We ran rev-vdW-DF2 on AlHCl2* → AlHCl* + Cl* on the Al-terminated θ-CuAl2(001) surface and found that its breaking Al-Cl bond distance at the TS is 2.98 Å, its magnitude of the imaginary vibrational wavenumber at the saddle point, slab kept rigid is 29 cm^-1, its transition-state net Bader charge of the adsorbate is -1.23 e and its ZPE correction to Ea,fwd is -0.02 eV.

We ran rev-vdW-DF2 on AlCl3(a) → AlCl2(a) + Cl(a) on the Ir(111) facet and found that its breaking Al-Cl bond distance at the TS is 2.67 Å, its magnitude of the imaginary vibrational wavenumber at the saddle point, slab kept rigid is 106 cm^-1, its transition-state net Bader charge of the adsorbate is 0.39 e and its ZPE correction to Ea,fwd is -0.02 eV.

When the surface reaction Al(CH3)3Cl_ads → Al(CH3)3_ads + Cl_ads on IrAl(110), Al/Ir termination is calculated with rev-vdW-DF2 (remark: further bonds break past the saddle), the breaking Al-Cl bond distance at the TS is 2.74 Å, the magnitude of the imaginary vibrational wavenumber at the saddle point, slab kept rigid is 30 cm^-1, the transition-state net Bader charge of the adsorbate is -0.35 e and the ZPE correction to Ea,fwd is -0.02 eV.

We ran rev-vdW-DF2 on the elementary step AlCl2* + * → AlCl* + Cl* on Al3Ta(110) with Al termination and found that its breaking Al-Cl bond distance at the TS is 3.12 Å, its magnitude of the imaginary vibrational wavenumber at the saddle point, slab kept rigid is 42 cm^-1, its transition-state net Bader charge of the adsorbate is -0.80 e and its ZPE correction to Ea,fwd is -0.01 eV.

We ran rev-vdW-DF2 on the surface reaction Al(CH3)Cl2_ads → Al(CH3)Cl_ads + Cl_ads on Al3Sc(111), Al/Sc termination and found that its breaking Al-Cl bond distance at the TS is 2.98 Å, its magnitude of the imaginary vibrational wavenumber at the saddle point, slab kept rigid is 11 cm^-1, its transition-state net Bader charge of the adsorbate is -1.10 e and its ZPE correction to Ea,fwd is -0.01 eV.

We ran rev-vdW-DF2 on the elementary step *Al(N(CH3)2)Cl2 → *Al(N(CH3)2)Cl + *Cl on NiAl(110) (Al/Ni-terminated) and found that its breaking Al-Cl bond distance at the TS is 3.25 Å, its magnitude of the imaginary vibrational wavenumber at the saddle point, slab kept rigid is 27 cm^-1, its transition-state net Bader charge of the adsorbate is -0.55 e and its ZPE correction to Ea,fwd is -0.02 eV.

When the surface reaction Al(CH3)2Cl2_ads → Al(CH3)2Cl_ads + Cl_ads on CoAl(110), Al/Co termination is calculated with rev-vdW-DF2, the breaking Al-Cl bond distance at the TS is 3.65 Å, the magnitude of the imaginary vibrational wavenumber at the saddle point, slab kept rigid is 40 cm^-1, the transition-state net Bader charge of the adsorbate is -0.75 e and the ZPE correction to Ea,fwd is -0.01 eV.

We ran rev-vdW-DF2 on the elementary step Al(CH3)2ClI* + * → Al(CH3)2I* + Cl* on Al3Ti(110) with Al termination (remark: a lower path, on which other bonds change too, may exist) and found that its breaking Al-Cl bond distance at the TS is 3.20 Å, its magnitude of the imaginary vibrational wavenumber at the saddle point, slab kept rigid is 43 cm^-1, its transition-state net Bader charge of the adsorbate is -0.89 e and its ZPE correction to Ea,fwd is -0.01 eV.

When Al(CH3)Cl2(a) → Al(CH3)Cl(a) + Cl(a) on the Ni(111) facet is calculated with rev-vdW-DF2, the breaking Al-Cl bond distance at the TS is 3.41 Å, the magnitude of the imaginary vibrational wavenumber at the saddle point, slab kept rigid is 61 cm^-1, the transition-state net Bader charge of the adsorbate is 0.18 e and the ZPE correction to Ea,fwd is -0.01 eV.

We ran rev-vdW-DF2 on the dissociation AlCl* → Al* + Cl* on Al/Rh-terminated RhAl(110) and found that its breaking Al-Cl bond distance at the TS is 2.81 Å, its magnitude of the imaginary vibrational wavenumber at the saddle point, slab kept rigid is 96 cm^-1, its transition-state net Bader charge of the adsorbate is 0.39 e and its ZPE correction to Ea,fwd is -0.02 eV.

When the loss of chlorine from Al(CH3CH(CH2)CH3)3Cl* to form Al(CH3CH(CH2)CH3)3* and Cl* on aluminum-terminated RuAl(100) is calculated with rev-vdW-DF2, the breaking Al-Cl bond distance at the TS is 3.53 Å, the magnitude of the imaginary vibrational wavenumber at the saddle point, slab kept rigid is 38 cm^-1, the transition-state net Bader charge of the adsorbate is -1.05 e and the ZPE correction to Ea,fwd is 0.01 eV.